Computed values

compound, case, functional, remark, vertical transition level for charge +1 to 0 above the VBM of 4H-SiC [eV], Franck-Condon relaxation energy in charge state 0 after the vertical transition from +1 [eV], ΔQ between the relaxed geometries of charge states +1 and 0 [amu^½ Å]
Al_Si near the interface of SiO2 with the polar (0001) and (000-1) faces of 4H-SiC, "interface 2: SiO2 on C-face 4H-SiC(000-1), depth in SiC: 1.4 Å, nearest neighbors of site: 4 C", DFT-HSE06, one site in one model; one charge is only metastable; includes a wider rearrangement of the stack; this method missed its lab check; includes rebonding, 1.03, 1.91, 7.5